DFT results

Tl2Cu2SnS4 (space group Ibam) | HSE | calculated least direct gap: 1.54 eV
Ho3RuC4 (space group Immm) | r²SCAN (remark: 4f moments left out) | net magnetic moment: 0.00 μB/atom
Mg2InAsN4 (space group Pmn21) | r²SCAN | lattice thermal conductivity along a at 300 K by the Boltzmann equation in r2SCAN: 39.12 W/(m K) | lattice thermal conductivity along b at 300 K by the Boltzmann equation in r2SCAN: 30.02 W/(m K) | lattice thermal conductivity along c at 300 K by the Boltzmann equation in r2SCAN: 39.44 W/(m K) | free path beyond which half of the heat is carried at 300 K by the Boltzmann equation in r2SCAN: 435.2 nm | mean lattice thermal conductivity with one isotope of each element at 300 K by the Boltzmann equation in r2SCAN: 36.74 W/(m K) | share of the heat-carrying phonons' scattering that is by four-phonon collisions at 300 K by the Boltzmann equation in r2SCAN: 2.4 %
Al2(CN2)3 (space group R-3c) | r²SCAN | lattice thermal conductivity in its best direction at 300 K by the Boltzmann equation in r2SCAN: 19.02 W/(m K)
Ti5Zn2Al (space group I4/mmm) | r²SCAN | bulk modulus: 114 GPa
SrMg2Zn3 (space group Cmcm) | r²SCAN | density: 4.10 g/cm³ | energy above competing phases: 32 meV/atom | cohesive energy: 1.76 eV/atom | states at Fermi level: 0.41 per eV per atom
silicon oxide phosphate (space group R-3) | r2SCAN+rVV10 | calculated band gap: 6.63 eV
Ba2CaBi2 (space group Cmc21) | r2SCAN, intrinsic part, bands filled at 300 K | spin Hall conductivity in r2SCAN with the spin along its own flow: 1 ħ/e S/cm | spin Hall conductivity in r2SCAN: -2 ħ/e S/cm
Nb2Se (space group P4/nmm) | anisotropic Eliashberg theory in r2SCAN | superconducting temperature by anisotropic Eliashberg theory in r2SCAN, with any correction for spin-orbit coupling: 7.5 K
L10 MnGa | vdW-DF-cx | net magnetic moment: 1.23 μB/atom
RbAu3In4 (space group P4/mmm) | r²SCAN | bulk modulus: 51 GPa
LaBiS3 (space group P21/m) | r2SCAN+rVV10 | lattice thermal conductivity along a at 300 K by the Boltzmann equation in r2SCAN: 1.39 W/(m K) | lattice thermal conductivity along b at 300 K by the Boltzmann equation in r2SCAN: 2.73 W/(m K) | lattice thermal conductivity along c at 300 K by the Boltzmann equation in r2SCAN: 1.86 W/(m K) | free path beyond which half of the heat is carried at 300 K by the Boltzmann equation in r2SCAN: 19.5 nm | mean lattice thermal conductivity with one isotope of each element at 300 K by the Boltzmann equation in r2SCAN: 1.99 W/(m K) | share of the heat-carrying phonons' scattering that is by four-phonon collisions at 300 K by the Boltzmann equation in r2SCAN: 7.9 %
Sr3Sn2O7 (space group Cmcm) | r²SCAN | net magnetic moment: 0.00 μB/atom
Na2Sr3P4 (space group P21/c) | r2SCAN+rVV10 | bulk modulus: 43 GPa
Pt4Cu5Al (space group P-1) | r²SCAN | shear modulus: 63 GPa | Young's modulus: 171 GPa
Sc3InS6 (space group R3) | r²SCAN | lattice thermal conductivity along a at 300 K by the Boltzmann equation in r2SCAN: 2.73 W/(m K) | lattice thermal conductivity along b at 300 K by the Boltzmann equation in r2SCAN: 2.73 W/(m K) | lattice thermal conductivity along c at 300 K by the Boltzmann equation in r2SCAN: 3.12 W/(m K) | free path beyond which half of the heat is carried at 300 K by the Boltzmann equation in r2SCAN: 46.7 nm | mean lattice thermal conductivity with one isotope of each element at 300 K by the Boltzmann equation in r2SCAN: 2.87 W/(m K) | share of the heat-carrying phonons' scattering that is by four-phonon collisions at 300 K by the Boltzmann equation in r2SCAN: 6.4 %
Zr3NiH (space group Cmcm) | r2SCAN, with independent particles | film's extinction coefficient k at 193 nm: 1.80 | film's refractive index n at 193 nm: 1.24
CsPb12 (space group I4/mmm) | phonons alone in r2SCAN, at 300 K | mean free path of electrons at 300 K in r2SCAN: 2.1 nm
KGd2CuS4 (space group Cmcm) | r²SCAN | largest atomic moment: 6.95 μB | magnetisation: 0.00 T | lead of parallel spins over the best other order: -4 meV per magnetic atom
Zn2Ga2O5 (space group Cmcm) | r²SCAN | bulk modulus: 68 GPa
silicon monoselenide (space group Pnma) | r²SCAN | electronic permittivity: 15.04
Ca6SnO8(100) slab (space group Fm-3m) | r²SCAN | surface energy: 0.80 J/m2
Sr2Ga (space group Pnma), (001) surface | GGA-PBEsol | work function: 2.56 eV
ordered Mg0.8Cd0.2Te (space group P3m1) | r2SCAN with independent particles and G0W0's gap | Abbe number: 13.5 | spread of the onset of absorption between polarisations: 0.30 eV | electronic permittivity by independent particles: 5.06 | limiting solar efficiency of a film 30 nm thick: 0.76 % | absorption coefficient at 589 nm: 0.00 per μm
ZrSi2O6 (space group C2/c) | r²SCAN | volume: 12.8 Å³/atom
Al9Si2O16(BO3) (space group Cm) | r²SCAN | lattice thermal conductivity in its best direction at 300 K by the Boltzmann equation in r2SCAN: 15.98 W/(m K)
La2Cu2Sn (space group P4/mbm) | r²SCAN | density: 7.29 g/cm³ | energy above competing phases: 68 meV/atom | cohesive energy: 4.23 eV/atom | states at Fermi level: 0.56 per eV per atom
Sc4CoNi2 (space group I4/mmm) | r2SCAN, for the best-conducting or the mean polarisation (remark: above a zero of ε1 at 1.82 eV that is too damped to count) | energy of the lowest plasmon for the best-conducting or the mean polarisation: 13.30 eV
pyrochlore lanthanum cerate | r²SCAN | net magnetic moment: 0.00 μB/atom
InSnBr3 (space group R3c) | r²SCAN | electronic permittivity by r2SCAN: 5.23
HfSi2O6 (space group C2/c) | r²SCAN | electronic permittivity by r2SCAN: 2.93
Ruddlesden-Popper barium orthoplumbate, gap: HSE06, wavelength: 589, thickness: 500 | r2SCAN with independent particles and HSE06's gap, where absorption reaches 1 per μm (remark: by direct transitions alone, 0.66 eV above the indirect gap) | photon energy at which absorption reaches 1 per μm: 2.98 eV